* amorphous In-Ga-O with In:Ga = 1:5, Ga atom (bonded to 4 O; 2.36 Å from the defect) at interstitial H (charge -1; as a hydroxyl; nearest metals Ga at 2.4 Å, Ga at 2.6 Å, Ga at 2.7 Å, Ga at 2.7 Å and Ga at 2.8 Å): HSE06 on r2SCAN geometries (remark: such values missed their lab check; a learned potential made the glass; metals trap two of the electrons, and in HSE06 such forms are almost never as stable as charge +1) ⁷¹Ga NMR quadrupolar coupling parameter C_Q -15.1 MHz